| crystal | case | method | remark | base-10 logarithm of the defect diffusion coefficient (cm²/s) across [010] at 300 °C |
|---|---|---|---|---|
| silicon vacancy on the (103)-oriented surface of C11b-structured WSi2 terminated by both Si and W atoms | ideal, unreconstructed surface | RPBE + transition-state theory with r2SCAN vibrations | the same calculation in r2SCAN missed its lab check on pure metals' adatoms; this ideal face wouldn't be stable in equilibrium | -13.0 |